Simulation summary

When Ga2AlN3 in Cmc21, No. 36 is calculated with r2SCAN+rVV10, the theoretical density is 5.25 g/cm^3 and the cohesive energy of the solid is 5.07 eV/atom. When Be6SiCl4F12 in I-43m, No. 217 is calculated with DFT (r2SCAN), the theoretical density is 2.25 g/cm^3, the energy above the lowest-energy combination of other phases is 37 meV atom⁻¹ and the cohesive energy of the solid is 4.90 eV/atom. We ran DFT (r2SCAN) on YScNi2 in Amm2, No. 38 and found that its theoretical density is 5.72 g/cm^3, its energy above the lowest-energy combination of other phases is 38 meV atom⁻¹, its cohesive energy of the solid is 4.75 eV/atom and its density of states at the Fermi level is 0.74 per eV per atom. We ran DFT (r2SCAN) on Ba5Mo4O15 in P-3m1, No. 164 and found that its theoretical density is 6.57 g/cm^3, its energy above the lowest-energy combination of other phases is 8 meV atom⁻¹, its cohesive energy of the solid is 5.86 eV/atom and its density of states at the Fermi level is 0.11 per eV per atom.